Calculated properties

formula & system & method & remark & ¹⁷O NMR quadrupolar coupling parameter C_Q [MHz] & quadrupole asymmetry parameter η \\
\hline
non-crystalline InGaZnO$_4$ formed by cooling at 270 kelvin per picosecond & O atom (bonded to 2 Ga and 1 Zn at 1.86 to 1.94 Å), quenched structure 2, no defects & r2SCAN & such values missed their lab check; a learned potential made the glass & 5.36 & 0.32 \\